{"compound": "Ni10SiGe", "space_group": "P-1", "method": "HSE06 hybrid DFT", "magnetic moment [μB per atom]": 0.54}